First-principles data

- Co3Ag3Sb2 (cobalt silver antimonide) (space group P4mm, tetragonal): PET-OMat-S (machine-learned potential) bulk elastic modulus 74 GPa
- Ga2O3 (gallium oxide) (space group P-3m1, trigonal): DFT (PBE) bulk elastic modulus 52 GPa; vs measured: Ga2O3 (β, C2/m): bulk modulus = 202 GPa
- Al2O3 (aluminum oxide) (space group R-3, rhombohedral): r2SCAN+D3(BJ) bulk elastic modulus 215 GPa; vs measured: Al2O3 (phase not stated): bulk modulus = 252.5 GPa
- Ge2Si (space group I4/mmm, tetragonal): GFN1-xTB (tight binding) (remark: doubtful: it relaxed to a cell whose proportions differ from the given one's by over 8%) bulk elastic modulus 43 GPa